Calculated properties

[DFT-r2SCAN] Cs2LiAl3F12 in R-3m: electronic permittivity by r2SCAN = 2.07